Simulation summary

[DD-r2SCAN] monoclinic HfO₂, complex formed by a missing O atom and O-site F (V(O)–F(O)), global-minimum configuration found for each charge state (remark: not checked against measurements): minimum eigenvalue of the elastic dipole tensor P(q = +1), electron chemical potential at the VBM (positive for a defect that expands the host) = -5.1 eV, intermediate principal value of the elastic dipole tensor (positive = expansive) for charge state +1, Fermi level at the VBM = -0.9 eV, P1 in the +1 charge state for EF = Ev (elastic dipole principal values ordered P1 ≥ P2 ≥ P3, positive for dilatation of the crystal) = 1.5 eV
[r2SCAN+rVV10] Si(100)-(2×1):Cl with one Cl per dimer atom, etch step (*O)(*Si)(*SiCl)SiCl + Cl2(g) → (*O)(*Si)SiCl2 + *SiCl2 (Cl2 breaking the Si-Si dimer bond; O inserted in one of its back bonds), computational cell spanning 1.18 nm² in the surface plane (remark: not checked against measurements; the molecule's second half may instead land elsewhere or escape): energy of reaction (infinitely separated reactants to product) = -2.37 eV